DFT results

Ga(Al)[0] in CoGa4Al [I4/mcm, No. 140] (24-atom cell) was studied in r2SCAN-L, where its DOS within ~0.4 eV of EF equals 0.382 states/eV per atom.

Y6CuBi2 [P31m] was studied in HSE06 hybrid DFT, where its DOS within ~0.4 eV of EF equals 0.591 states/eV per atom, its spin polarization near the Fermi level equals 4.48 % and its maximum site-projected spin moment equals 0.513 μB.

Sb substituting for Sn in Ni3Sn [P63/mmc] (1 in 6) was studied in TM, where its DOS within ~0.4 eV of EF equals 0.821 states/eV per atom.

Pd3Sn2S2 [I213, No. 199] was studied in HSE06 hybrid DFT, where its DOS within ~0.4 eV of EF equals 0.273 states/eV per atom.

Within r2SCAN meta-GGA, Pd(Ru) in Nb2RuCo3 [P63/mmc, No. 194] (1 in 6) is found to have a DOS within ~0.4 eV of EF of 1.095 states/eV per atom, a spin polarization near the Fermi level of -9.41 %, a cell spin magnetic moment of 29.37 μB and a maximum site-projected spin moment of 1.785 μB.

Within DFT-LDA, Co4Al3SiGe4 [I-42m, No. 121] is found to have a DOS within ~0.4 eV of EF of 0.616 states/eV per atom.

Within SOGGA, K(Ba) in Ba2NdCu2NbO8 [P4/mmm, No. 123] (1 in 4) is found to have a DOS within ~0.4 eV of EF of 0.564 states/eV per atom, a spin polarization near the Fermi level of 66.66 %, a cell spin magnetic moment of 4.608 μB and a maximum site-projected spin moment of 2.539 μB.

Within DFT (PBEsol), CoPt3Cu8Al2 [Pm, No. 6] is found to have a DOS within ~0.4 eV of EF of 0.530 states/eV per atom, a spin polarization near the Fermi level of -29.94 %, a maximum site-projected spin moment of 1.745 μB and an energy of mixing ΔE_mix (reference states: Pt2Cu4Al and Co2Cu4Al, both in space group R3m) of 13.90 meV/atom.

Zr(Zn)[0] in ZrMoZn4 [F-43m, No. 216] (24-atom cell) was studied in DFT (PBEsol) (remark: doubtful: the average over energy may be far from the value at the Fermi level itself, and can even change the other way), where its DOS within ~0.4 eV of EF equals 0.575 states/eV per atom.

Sr(Ta) in 2Ha-TaSe2 (1 in 8) was studied in rMS-RPBEl (remark: doubtful: the cells may differ in a second way, such as a distortion that only some of them made, so their differences needn't come from the stated change), where its DOS within ~0.4 eV of EF equals 0.599 states/eV per atom.

Within r2SCAN meta-GGA, Va(B)[0] in ScRhNi2B [P4/mmm, No. 123] (30-atom cell) is found to have a DOS within ~0.4 eV of EF of 0.485 states/eV per atom.

Within HSE06 hybrid DFT, BaAg10Zn2 [P-1, No. 2] is found to have a DOS within ~0.4 eV of EF of 0.289 states/eV per atom.

Within DFT (PBEsol), Va(Ti)[0] (site 3 of 3) in NaTi5Se8 [C2/m, No. 12] (28-atom cell) is found to have a DOS within ~0.4 eV of EF of 0.553 states/eV per atom.

A neutral Ni vacancy in MoPtNi4 [F-43m] (24-atom cell) was studied in r2SCAN meta-GGA, where its DOS within ~0.4 eV of EF equals 0.958 states/eV per atom.

Va(In)[0] (site 3 of 5) in Ba2AgIn7 [P-4m2, No. 115] (30-atom cell) was studied in r2SCAN meta-GGA, where its DOS within ~0.4 eV of EF equals 0.376 states/eV per atom.

A neutral Ga vacancy (next to 8 Ga, 2 Hf and 2 Sc) in ScHfGa6 [P4/mmm] (32-atom cell) was studied in HISS (remark: doubtful), where its DOS within ~0.4 eV of EF equals 0.256 states/eV per atom.

P(Se) (site 2 of 3) in ordered HfS0.75Se0.75Te0.5 [Cm, No. 8] (1 in 6) was studied in r2SCAN+D3(BJ)-ATM, where its DOS within ~0.4 eV of EF equals 0.150 states/eV per atom.

Within HSE06 hybrid DFT, Cu(Fe) in FeRhNi2 [P4/mmm, No. 123] (25% Cu) is found to have a DOS within ~0.4 eV of EF of 0.406 states/eV per atom, a spin polarization near the Fermi level of -39.29 %, a cell spin magnetic moment of 19.91 μB and a maximum site-projected spin moment of 3.538 μB.

Within HSE06 hybrid DFT, ordered Ti2Mo0.5W0.5P2 [P4/m, No. 83] is found to have a DOS within ~0.4 eV of EF of 0.418 states/eV per atom, a G_Hill of 118.7 GPa, an E_Hill of 296.9 GPa, an energy of mixing ΔE_mix (reference states: Ti2WP2 and Ti2MoP2, both in space group P4/mbm) of -0.922 meV/atom, a Hill-averaged Poisson ratio of 0.251 and an aggregate compressional wave velocity VP of 7.072 km/s.

V2MoRu [P4/mmm] was studied in GAM, where its DOS within ~0.4 eV of EF equals 0.660 states/eV per atom.

YMo2Si2C [P4/mmm] was studied in SOGGA, where its DOS within ~0.4 eV of EF equals 0.549 states/eV per atom.

Within r2SCAN meta-GGA, LaZnAl2Si [I4mm] is found to have a DOS within ~0.4 eV of EF of 0.426 states/eV per atom.

Within HISS, Pb(Ge) (site 1 of 2) in Pd2Ge [P31m, No. 157] (1 in 9) is found to have a DOS within ~0.4 eV of EF of 0.173 states/eV per atom.

Within DFT (PBEsol), Pt3AgCu4 [Pmm2] is found to have a DOS within ~0.4 eV of EF of 0.537 states/eV per atom, a G_Hill of 54.81 GPa, an E_Hill of 150.6 GPa, a Γ-point frequency of the computational cell's topmost phonon branch of 231.2 cm^-1, a Hill-averaged Poisson ratio of 0.374 and an aggregate compressional wave velocity VP of 4.326 km/s.

Within HSEsol, Mo(Zr)[0] (site 2 of 2) in Hf2Zr2MoC5 [R3m, No. 160] (30-atom cell) is found to have a DOS within ~0.4 eV of EF of 0.207 states/eV per atom.

Si substituting for W in WAl5 [P6322] (1 in 8) was studied in r2SCAN+SOC, where its DOS within ~0.4 eV of EF equals 0.292 states/eV per atom.

Pb(In) (12-fold site) in ScPdIn2 [C2/m, No. 12] (1 in 16) was studied in HISS, where its DOS within ~0.4 eV of EF equals 0.433 states/eV per atom.

Within DFT (PBEsol), Fe6CoNi5Pt2 [Amm2, No. 38] is found to have a DOS within ~0.4 eV of EF of 1.088 states/eV per atom, a spin polarization near the Fermi level of -50.94 % and a maximum site-projected spin moment of 2.798 μB.

HfRhPtZn [I-4m2] was studied in HSE06 hybrid DFT, where its DOS within ~0.4 eV of EF equals 0.232 states/eV per atom.

Within HSE06 hybrid DFT, B(N) (4-fold site) in Hf4N5 [I4/m, No. 87] (1 in 20) is found to have a DOS within ~0.4 eV of EF of 0.146 states/eV per atom.

Within MS1, Y5Pd2Ag [Fmmm, No. 69] is found to have a DOS within ~0.4 eV of EF of 1.038 states/eV per atom.

Within r2SCAN+rVV10, LuMn2C2 [Fddd] is found to have a DOS within ~0.4 eV of EF of 0.676 states/eV per atom.